Computed values

## O-covered TiN(111) (1 ML O in the sites the next N layer would occupy), 1/3 of the O carrying H, (benzene)(1,3-cyclohexadiene)ruthenium adsorbed, 0.93 nm² periodic slab model
r2SCAN+rVV10 results
remark: not checked against measurements
molecular adsorption energy (negative if bound): -0.96 eV

## clean W(110), methoxo(methyl)bis(methylcyclopentadienyl)hafnium adsorbed on a full inhibitor layer of butanethiol (bound by BuSH → C4H9S* + ½ H2; 6.1 per nm²), less one molecule per cell,, 1.48 nm² periodic slab model
r2SCAN+rVV10 results
remark: not checked against measurements; the reference layer relaxed to a lower form
molecular adsorption energy (negative if bound): -0.72 eV

## amorphous SiO$_{2}$ with 4.1 OH/nm², bis(1-dimethylamino-2-propoxo)copper adsorbed, 1.45 nm² periodic slab model
ωB97M-V//r2SCAN+rVV10 results
remark: not checked against measurements; one patch of a glass that a learned potential made; the slab has a lower form
molecular adsorption energy (negative if bound): -2.01 eV

## amorphous HfO$_{2}$ with 6.7 OH/nm², (cyclopentadienyl)trimethoxohafnium adsorbed on a full inhibitor layer of aniline (bound by aniline + OH* → C6H6N* + H2O; 4.2 per nm²), less one molecule per cell,, 1.19 nm² periodic slab model
ωB97M-V//r2SCAN+rVV10 results
remark: not checked against measurements; it binds more strongly between the inhibitors; one patch of a glass that a learned potential made
molecular adsorption energy (negative if bound): -1.13 eV

## bare Ru(0001), H2O adsorbed on a full inhibitor layer of benzenethiol (bound by PhSH → C6H5S* + ½ H2; 1.9 per nm²), 1.57 nm² cell
r2SCAN+rVV10 results
remark: this method missed its lab check on layers' densities and losses
molecular adsorption energy (negative if bound): -0.39 eV

## clean Cu(111), H2 adsorbed on a full inhibitor layer of 1,3-dimethylimidazol-2-ylidene (bound by IMe → C5H7N2* + ½ H2; 3.4 per nm²), 1.48 nm² periodic slab model
r2SCAN+rVV10 results
remark: this method missed its lab check on layers' densities and losses
molecular adsorption energy (negative if bound): -0.05 eV